DFT results

a Ga3Al2As4Sb(0 1 0) slab (Cm, no. 8) (film 6.1 angstroms in thickness) was studied in HSE06, where its theoretical bandgap equals 0.76 eV.
Within LDA, SrCu2SiS4 (I-42m) (remark: doubtful) is found to have a m_e* of 0.25 m_e.